Calculated properties

DFT (LDA) run on Zr3NO (R-3) finished: electronic DOS in a window of about ±0.4 eV centered on the Fermi energy = 0.455 states/eV per atom